Relaxed structures from a DFT study of the reaction PHC(CH3)3* → PC(CH3)3* + H* (decomposition of an adsorbed fragment; the group's H moves to a surface Ge atom that is bonded to its site, and its P atom bonds to a surface Ge atom that is bonded to its site) at neighbouring atoms of two dimers in one row (Ge-PHC(CH3)3 and Ge-H) on otherwise clean Ge(001)-2×1

They can include metastable forms and reference structures, such as a clean host or a free molecule. Learned potentials proposed many of the starting structures, and made any amorphous part.

A slab (C4Ge112H43P), relaxed in r2SCAN+rVV10 with the first 64 atoms held:
160
Lattice="16.001 0 0 0 16.001 0 0 0 27.5" pbc="T T F"
H 2 0.829 6
H 6 0.829 6
H 10.001 0.829 6
H 14.001 0.829 6
H 2 3.171 6
H 6 3.171 6
H 10.001 3.171 6
H 14.001 3.171 6
H 2 4.829 6
H 6 4.829 6
H 10.001 4.829 6
H 14.001 4.829 6
H 2 7.171 6
H 6 7.171 6
H 10.001 7.171 6
H 14.001 7.171 6
H 2 8.83 6
H 6 8.83 6
H 10.001 8.83 6
H 14.001 8.83 6
H 2 11.172 6
H 6 11.172 6
H 10.001 11.172 6
H 14.001 11.172 6
H 2 12.83 6
H 6 12.83 6
H 10.001 12.83 6
H 14.001 12.83 6
H 2 15.172 6
H 6 15.172 6
H 10.001 15.172 6
H 14.001 15.172 6
Ge 2 2 7
Ge 6 2 7
Ge 10.001 2 7
Ge 14.001 2 7
Ge 2 6 7
Ge 6 6 7
Ge 10.001 6 7
Ge 14.001 6 7
Ge 2 10.001 7
Ge 6 10.001 7
Ge 10.001 10.001 7
Ge 14.001 10.001 7
Ge 2 14.001 7
Ge 6 14.001 7
Ge 10.001 14.001 7
Ge 14.001 14.001 7
Ge 0 2 8.414
Ge 4 2 8.414
Ge 8.001 2 8.414
Ge 12.001 2 8.414
Ge 0 6 8.414
Ge 4 6 8.414
Ge 8.001 6 8.414
Ge 12.001 6 8.414
Ge 0 10.001 8.414
Ge 4 10.001 8.414
Ge 8.001 10.001 8.414
Ge 12.001 10.001 8.414
Ge 0 14.001 8.414
Ge 4 14.001 8.414
Ge 8.001 14.001 8.414
Ge 12.001 14.001 8.414
Ge 4.051 -0.001 9.815
Ge 7.989 0.005 9.825
Ge 12.057 0.002 9.827
Ge 15.979 -0.001 9.827
Ge 4.014 3.998 9.82
Ge 7.943 3.998 9.815
Ge 12.031 3.994 9.807
Ge 15.951 3.998 9.814
Ge 4.061 8.004 9.824
Ge 7.994 7.999 9.835
Ge 12.037 8.002 9.837
Ge 15.98 8.006 9.829
Ge 4.018 11.998 9.835
Ge 7.952 12.001 9.822
Ge 12.015 12.003 9.824
Ge 15.932 12 9.827
Ge 1.973 4 11.145
Ge 9.99 3.995 11.109
Ge 2.029 8.005 11.145
Ge 1.964 11.999 11.147
Ge 9.975 11.995 11.145
Ge 2.026 15.997 11.142
Ge 10.02 8.027 11.197
Ge 10.03 15.982 11.158
Ge 5.975 3.996 11.316
Ge 13.987 3.988 11.308
Ge 6.028 8.014 11.33
Ge 14.013 8.033 11.329
Ge 5.99 11.986 11.333
Ge 13.968 12.007 11.34
Ge 6.018 15.989 11.306
Ge 14.022 15.978 11.336
Ge 1.998 1.998 12.529
Ge 9.999 2.019 12.511
Ge 1.999 6.002 12.53
Ge 9.979 5.963 12.502
Ge 1.996 9.999 12.543
Ge 1.996 14.001 12.537
Ge 10.054 13.992 12.531
Ge 10.01 10.026 12.582
Ge 14.04 6.002 12.734
Ge 5.962 1.985 12.758
Ge 14.015 1.993 12.774
Ge 5.967 5.997 12.765
Ge 6.024 10 12.828
Ge 13.958 10.015 12.826
Ge 5.992 13.999 12.776
Ge 13.952 13.999 12.824
Ge 8.072 5.987 14.044
Ge 11.952 6.074 14.036
Ge 11.925 1.846 14.105
Ge 3.901 1.866 14.132
Ge 8.056 2 14.068
Ge 0.089 2.121 14.123
Ge 0.09 5.879 14.121
Ge 3.904 6.132 14.133
Ge 3.915 9.87 14.137
Ge 0.069 10.14 14.13
Ge 0.068 13.866 14.12
Ge 8.101 13.925 14.073
Ge 3.912 14.126 14.129
Ge 8.14 10.087 14.164
Ge 11.865 10.231 14.175
Ge 11.865 13.959 14.17
Ge 3.006 4 14.912
Ge 0.975 8.014 14.916
Ge 3.01 11.998 14.92
Ge 0.98 15.987 14.912
Ge 9.087 15.967 14.927
Ge 11.188 3.984 14.988
Ge 11.283 8.068 15.245
Ge 8.711 3.999 15.301
Ge 8.716 7.97 15.282
Ge 8.914 12.052 15.437
Ge 0.611 3.999 15.732
Ge 3.369 8.002 15.749
Ge 0.62 12.007 15.74
Ge 3.373 15.994 15.744
Ge 11.458 15.952 15.686
Ge 11.46 12.098 15.812
H 8.34 3.968 16.789
H 8.113 12.126 16.756
P 10.055 7.275 17.061
H 10.152 10.328 17.535
H 8.49 9.791 17.847
C 9.504 9.818 18.251
H 12.11 9 18.414
C 10.018 8.421 18.559
C 11.444 8.484 19.108
H 8.074 7.638 19.167
H 9.489 10.421 19.165
H 11.85 7.489 19.301
C 9.088 7.73 19.562
H 9.446 6.732 19.825
H 11.444 9.037 20.053
H 9.039 8.327 20.478

A slab (C4Ge112H43P), relaxed in r2SCAN+rVV10 with the first 64 atoms held:
160
Lattice="16.001 0 0 0 16.001 0 0 0 27.5" pbc="T T F"
H 2 0.829 6
H 6 0.829 6
H 10.001 0.829 6
H 14.001 0.829 6
H 2 3.171 6
H 6 3.171 6
H 10.001 3.171 6
H 14.001 3.171 6
H 2 4.829 6
H 6 4.829 6
H 10.001 4.829 6
H 14.001 4.829 6
H 2 7.171 6
H 6 7.171 6
H 10.001 7.171 6
H 14.001 7.171 6
H 2 8.83 6
H 6 8.83 6
H 10.001 8.83 6
H 14.001 8.83 6
H 2 11.172 6
H 6 11.172 6
H 10.001 11.172 6
H 14.001 11.172 6
H 2 12.83 6
H 6 12.83 6
H 10.001 12.83 6
H 14.001 12.83 6
H 2 15.172 6
H 6 15.172 6
H 10.001 15.172 6
H 14.001 15.172 6
Ge 2 2 7
Ge 6 2 7
Ge 10.001 2 7
Ge 14.001 2 7
Ge 2 6 7
Ge 6 6 7
Ge 10.001 6 7
Ge 14.001 6 7
Ge 2 10.001 7
Ge 6 10.001 7
Ge 10.001 10.001 7
Ge 14.001 10.001 7
Ge 2 14.001 7
Ge 6 14.001 7
Ge 10.001 14.001 7
Ge 14.001 14.001 7
Ge 0 2 8.414
Ge 4 2 8.414
Ge 8.001 2 8.414
Ge 12.001 2 8.414
Ge 0 6 8.414
Ge 4 6 8.414
Ge 8.001 6 8.414
Ge 12.001 6 8.414
Ge 0 10.001 8.414
Ge 4 10.001 8.414
Ge 8.001 10.001 8.414
Ge 12.001 10.001 8.414
Ge 0 14.001 8.414
Ge 4 14.001 8.414
Ge 8.001 14.001 8.414
Ge 12.001 14.001 8.414
Ge 4.051 0.005 9.828
Ge 7.966 0.003 9.827
Ge 12.025 0.01 9.847
Ge 15.963 0.001 9.832
Ge 4.008 3.994 9.812
Ge 7.954 3.988 9.826
Ge 12.058 3.972 9.81
Ge 15.96 4.001 9.811
Ge 4.05 8.01 9.809
Ge 7.991 8.004 9.817
Ge 12.08 8.019 9.807
Ge 15.984 8.003 9.834
Ge 4.017 11.995 9.834
Ge 7.951 12.005 9.841
Ge 12.002 11.998 9.847
Ge 15.939 11.997 9.817
Ge 2.013 0 11.143
Ge 1.977 4.006 11.149
Ge 10.018 3.972 11.113
Ge 2.035 8 11.147
Ge 10.051 8.055 11.098
Ge 1.964 11.996 11.145
Ge 9.978 0.023 11.189
Ge 9.964 11.942 11.208
Ge 6.02 0.012 11.342
Ge 13.997 0.005 11.349
Ge 5.965 3.993 11.297
Ge 14.011 4.016 11.313
Ge 6.012 8.024 11.291
Ge 14.024 8.011 11.34
Ge 5.982 11.977 11.343
Ge 13.981 11.978 11.325
Ge 10.181 6.011 12.342
Ge 1.989 2 12.528
Ge 2.038 6.003 12.546
Ge 1.986 9.999 12.541
Ge 1.987 14.001 12.53
Ge 9.968 9.949 12.616
Ge 9.983 14.015 12.552
Ge 9.941 1.997 12.651
Ge 5.985 6.009 12.697
Ge 5.981 2.03 12.809
Ge 14.008 2.028 12.785
Ge 14.014 6.003 12.783
Ge 6.014 9.978 12.826
Ge 13.95 9.996 12.82
Ge 5.956 13.993 12.776
Ge 13.999 13.983 12.779
Ge 8.214 6.041 13.668
Ge 3.89 1.882 14.123
Ge 0.085 2.149 14.13
Ge 11.934 2.226 14.146
Ge 0.104 5.882 14.115
Ge 11.908 5.918 14.071
Ge 3.965 6.139 14.147
Ge 3.908 9.866 14.13
Ge 0.062 10.128 14.127
Ge 11.919 13.795 14.117
Ge 0.076 13.865 14.125
Ge 8.04 13.891 14.103
Ge 3.887 14.127 14.132
Ge 8.082 9.922 14.229
Ge 11.85 10.084 14.16
Ge 7.99 2.286 14.29
Ge 0.962 0.004 14.901
Ge 11.299 0.012 14.914
Ge 8.82 0.062 14.9
Ge 3.027 4.022 14.918
Ge 0.992 8.008 14.916
Ge 2.999 11.99 14.918
Ge 8.783 7.734 15.336
Ge 11.299 7.96 15.279
Ge 8.921 4.437 15.373
Ge 8.867 11.956 15.428
Ge 3.353 0.007 15.734
Ge 0.632 4.021 15.741
Ge 0.608 11.995 15.741
Ge 11.459 4.114 15.751
Ge 3.389 8.006 15.753
Ge 11.418 11.969 15.778
P 7.75 6.057 16.713
H 11.837 7.906 16.722
H 8.134 12.062 16.785
H 10.419 5.586 18.164
H 10.093 7.318 18.294
C 8.324 6.075 18.508
H 8.531 3.909 18.605
C 9.815 6.336 18.68
H 7.731 8.158 18.768
H 6.893 4.485 18.955
C 7.955 4.705 19.082
H 6.441 6.999 19.12
C 7.515 7.177 19.2
H 10.076 6.306 19.744
H 8.18 4.686 20.153
H 7.78 7.214 20.261

A slab (C4Ge112H45P), relaxed in r2SCAN+rVV10 with the first 64 atoms held:
162
Lattice="16.001 0 0 0 16.001 0 0 0 27.5" pbc="T T F"
H 2 0.829 6
H 6 0.829 6
H 10.001 0.829 6
H 14.001 0.829 6
H 2 3.171 6
H 6 3.171 6
H 10.001 3.171 6
H 14.001 3.171 6
H 2 4.829 6
H 6 4.829 6
H 10.001 4.829 6
H 14.001 4.829 6
H 2 7.171 6
H 6 7.171 6
H 10.001 7.171 6
H 14.001 7.171 6
H 2 8.83 6
H 6 8.83 6
H 10.001 8.83 6
H 14.001 8.83 6
H 2 11.172 6
H 6 11.172 6
H 10.001 11.172 6
H 14.001 11.172 6
H 2 12.83 6
H 6 12.83 6
H 10.001 12.83 6
H 14.001 12.83 6
H 2 15.172 6
H 6 15.172 6
H 10.001 15.172 6
H 14.001 15.172 6
Ge 2 2 7
Ge 6 2 7
Ge 10.001 2 7
Ge 14.001 2 7
Ge 2 6 7
Ge 6 6 7
Ge 10.001 6 7
Ge 14.001 6 7
Ge 2 10.001 7
Ge 6 10.001 7
Ge 10.001 10.001 7
Ge 14.001 10.001 7
Ge 2 14.001 7
Ge 6 14.001 7
Ge 10.001 14.001 7
Ge 14.001 14.001 7
Ge 0 2 8.414
Ge 4 2 8.414
Ge 8.001 2 8.414
Ge 12.001 2 8.414
Ge 0 6 8.414
Ge 4 6 8.414
Ge 8.001 6 8.414
Ge 12.001 6 8.414
Ge 0 10.001 8.414
Ge 4 10.001 8.414
Ge 8.001 10.001 8.414
Ge 12.001 10.001 8.414
Ge 0 14.001 8.414
Ge 4 14.001 8.414
Ge 8.001 14.001 8.414
Ge 12.001 14.001 8.414
Ge 4.051 0.001 9.817
Ge 7.983 0.001 9.813
Ge 12.055 0.001 9.822
Ge 15.977 0.001 9.827
Ge 4.013 3.999 9.824
Ge 7.952 3.997 9.816
Ge 12.022 3.994 9.814
Ge 15.944 3.998 9.819
Ge 4.06 8.003 9.827
Ge 7.99 8.003 9.828
Ge 12.034 8.003 9.835
Ge 15.976 8.003 9.833
Ge 4.021 11.998 9.831
Ge 7.958 12.001 9.823
Ge 12.022 12.002 9.818
Ge 15.941 12 9.826
Ge 2.025 -0.001 11.144
Ge 10.016 0.006 11.133
Ge 1.969 4 11.147
Ge 9.984 3.993 11.129
Ge 2.027 8.002 11.147
Ge 1.972 12 11.149
Ge 9.989 11.992 11.143
Ge 10.009 8.003 11.183
Ge 6.022 0.002 11.306
Ge 14.02 0.002 11.335
Ge 5.982 4 11.313
Ge 13.98 3.988 11.318
Ge 6.032 8.002 11.331
Ge 14.007 8.001 11.336
Ge 5.994 11.989 11.331
Ge 13.972 12.004 11.334
Ge 1.999 1.998 12.535
Ge 10.04 1.993 12.51
Ge 2 6.002 12.538
Ge 10.006 5.977 12.508
Ge 2.002 10 12.541
Ge 2.002 14.002 12.535
Ge 10.047 14.01 12.489
Ge 10.004 10.011 12.552
Ge 5.987 1.997 12.768
Ge 13.985 1.999 12.801
Ge 5.995 5.99 12.779
Ge 14.006 5.986 12.774
Ge 6.01 9.997 12.816
Ge 13.999 10.001 12.805
Ge 5.982 14.008 12.766
Ge 13.993 14.006 12.799
Ge 8.106 13.999 14.034
Ge 3.914 1.871 14.129
Ge 11.881 1.92 14.121
Ge 0.081 2.127 14.125
Ge 8.096 2.055 14.068
Ge 0.083 5.867 14.129
Ge 8.114 5.969 14.052
Ge 11.896 5.964 14.056
Ge 3.917 6.131 14.13
Ge 3.914 9.868 14.141
Ge 8.133 10.046 14.134
Ge 0.089 10.129 14.138
Ge 11.884 10.056 14.122
Ge 0.086 13.871 14.127
Ge 3.912 14.131 14.133
Ge 11.886 14.129 14.102
Ge 0.984 0 14.915
Ge 9.107 0.025 14.938
Ge 3.015 4.002 14.911
Ge 0.982 7.995 14.922
Ge 3.016 12 14.924
Ge 11.287 3.968 15.33
Ge 8.73 7.963 15.292
Ge 11.28 7.977 15.278
Ge 11.295 12.099 15.337
Ge 8.8 4.014 15.353
Ge 8.796 12.067 15.353
Ge 3.379 0.002 15.745
Ge 11.482 0.016 15.722
Ge 0.628 3.995 15.739
Ge 0.625 12.006 15.745
Ge 3.377 7.995 15.751
H 8.225 3.975 16.776
H 11.794 3.992 16.78
H 11.812 12.09 16.788
H 8.209 12.156 16.77
P 10.025 7.332 17.124
H 10.195 10.376 17.47
H 8.524 9.908 17.823
C 9.541 9.925 18.218
H 12.12 9.043 18.431
C 10.012 8.528 18.583
C 11.437 8.568 19.138
H 9.553 10.571 19.102
H 8.045 7.821 19.206
H 11.815 7.567 19.359
C 9.058 7.901 19.606
H 9.387 6.905 19.908
H 11.448 9.146 20.067
H 9.019 8.533 20.498

A slab (C4Ge112H43P), relaxed in r2SCAN+rVV10 with the first 64 atoms held:
160
Lattice="16.001 0 0 0 16.001 0 0 0 27.5" pbc="T T F"
H 2 0.829 6
H 6 0.829 6
H 10.001 0.829 6
H 14.001 0.829 6
H 2 3.171 6
H 6 3.171 6
H 10.001 3.171 6
H 14.001 3.171 6
H 2 4.829 6
H 6 4.829 6
H 10.001 4.829 6
H 14.001 4.829 6
H 2 7.171 6
H 6 7.171 6
H 10.001 7.171 6
H 14.001 7.171 6
H 2 8.83 6
H 6 8.83 6
H 10.001 8.83 6
H 14.001 8.83 6
H 2 11.172 6
H 6 11.172 6
H 10.001 11.172 6
H 14.001 11.172 6
H 2 12.83 6
H 6 12.83 6
H 10.001 12.83 6
H 14.001 12.83 6
H 2 15.172 6
H 6 15.172 6
H 10.001 15.172 6
H 14.001 15.172 6
Ge 2 2 7
Ge 6 2 7
Ge 10.001 2 7
Ge 14.001 2 7
Ge 2 6 7
Ge 6 6 7
Ge 10.001 6 7
Ge 14.001 6 7
Ge 2 10.001 7
Ge 6 10.001 7
Ge 10.001 10.001 7
Ge 14.001 10.001 7
Ge 2 14.001 7
Ge 6 14.001 7
Ge 10.001 14.001 7
Ge 14.001 14.001 7
Ge 0 2 8.414
Ge 4 2 8.414
Ge 8.001 2 8.414
Ge 12.001 2 8.414
Ge 0 6 8.414
Ge 4 6 8.414
Ge 8.001 6 8.414
Ge 12.001 6 8.414
Ge 0 10.001 8.414
Ge 4 10.001 8.414
Ge 8.001 10.001 8.414
Ge 12.001 10.001 8.414
Ge 0 14.001 8.414
Ge 4 14.001 8.414
Ge 8.001 14.001 8.414
Ge 12.001 14.001 8.414
Ge 4.051 0.001 9.815
Ge 7.987 0.002 9.819
Ge 12.054 0.002 9.826
Ge 15.979 0.001 9.827
Ge 4.014 3.999 9.825
Ge 7.949 3.998 9.817
Ge 12.024 3.994 9.814
Ge 15.946 3.997 9.817
Ge 4.059 8.003 9.825
Ge 7.989 8.002 9.829
Ge 12.032 8.003 9.837
Ge 15.977 8.003 9.831
Ge 4.022 11.998 9.831
Ge 7.956 12.001 9.823
Ge 12.024 12.002 9.818
Ge 15.941 12 9.824
Ge 2.026 0 11.143
Ge 10.023 0.004 11.15
Ge 1.97 4 11.146
Ge 9.985 3.991 11.126
Ge 2.027 8 11.146
Ge 1.972 11.999 11.147
Ge 9.99 11.989 11.141
Ge 10.01 8.002 11.19
Ge 6.019 0.003 11.304
Ge 14.02 0.003 11.335
Ge 5.98 4.001 11.317
Ge 13.983 3.987 11.315
Ge 6.027 8.002 11.329
Ge 14.008 8.003 11.332
Ge 5.992 11.989 11.333
Ge 13.974 12.005 11.332
Ge 1.999 1.998 12.536
Ge 10.028 2.008 12.523
Ge 2 6.001 12.536
Ge 9.992 5.967 12.512
Ge 1.999 9.999 12.539
Ge 2.001 14.001 12.532
Ge 10.037 13.994 12.503
Ge 9.991 10.017 12.557
Ge 5.982 1.996 12.769
Ge 13.989 2.001 12.8
Ge 5.989 5.994 12.781
Ge 14.012 5.987 12.766
Ge 6.006 9.994 12.814
Ge 13.999 10.004 12.8
Ge 5.978 14.011 12.763
Ge 13.996 14.006 12.798
Ge 11.908 5.959 14.048
Ge 8.093 14.001 14.043
Ge 3.911 1.872 14.131
Ge 11.891 1.928 14.127
Ge 0.081 2.13 14.126
Ge 8.081 2.059 14.082
Ge 0.083 5.869 14.125
Ge 8.101 5.97 14.062
Ge 3.913 6.131 14.131
Ge 3.911 9.867 14.139
Ge 8.12 10.05 14.142
Ge 0.086 10.132 14.135
Ge 11.89 10.074 14.119
Ge 0.087 13.875 14.125
Ge 3.911 14.133 14.131
Ge 11.897 14.124 14.109
Ge 0.985 0.004 14.915
Ge 9.103 0.027 14.929
Ge 3.011 4.002 14.916
Ge 0.978 7.998 14.919
Ge 3.016 12 14.917
Ge 11.296 7.98 15.244
Ge 8.742 7.968 15.285
Ge 8.797 4.019 15.36
Ge 11.303 3.977 15.368
Ge 8.793 12.069 15.355
Ge 11.303 12.101 15.373
Ge 3.378 0.002 15.746
Ge 11.474 0.017 15.705
Ge 0.619 3.999 15.74
Ge 0.626 12.008 15.742
Ge 3.372 7.996 15.75
H 8.208 3.981 16.779
H 8.194 12.156 16.767
P 10.057 7.337 17.104
H 10.359 10.379 17.452
H 8.663 9.978 17.779
C 9.674 9.951 18.189
H 12.212 8.944 18.416
C 10.08 8.535 18.559
C 11.501 8.513 19.124
H 9.698 10.595 19.075
H 8.079 7.919 19.171
H 11.827 7.499 19.362
C 9.092 7.954 19.577
H 9.374 6.944 19.881
H 11.534 9.104 20.044
H 9.076 8.587 20.469
